Computed values

r²SCAN predicts that AgHg2AlS4 (I-42m, no. 121) has a ΔEf of -0.6 eV/atom. HSE gives KRbCdCl2Br2 (Cmcm) a ΔEf of -1.6 eV/atom. HSE predicts that Ti2Ni3Cu (P-3m1, no. 164) (remark: doubtful: it includes the strain energy of another functional's geometry) has a ΔEf of -0.3 eV/atom. GGA-PBEsol gives La2Pd4InAl (P-3m1, no. 164) a ΔEf of -0.8 eV/atom.